TaCo in Pm-3m (fixed VCo cell) was studied in TPSS, where its density of states within about 0.2 eV of the Fermi level equals 0.668 states/eV per atom, its mean Fermi velocity equals 4.094 10⁵ m/s, its spin polarisation near the Fermi level equals 21.29 % and its largest spin moment on one atom equals 1.369 μB.